Calculated properties

| Formula | Method | Remark | Surface reaction energy ΔE, each adsorbate in its own cell [eV] |
|---|---|---|---|
| elementary step CHCHCHCHCH* + O* → CHCHCCHCH* + OH* on Rh(100) | rev-vdW-DF2 | not checked against measurements | -0.44 |
| dissociation of adsorbed SiH2(CH3)2 into adsorbed SiH(CH3)2 and H on Co(0001) | r2SCAN+rVV10//rev-vdW-DF2 | not checked against measurements | -1.81 |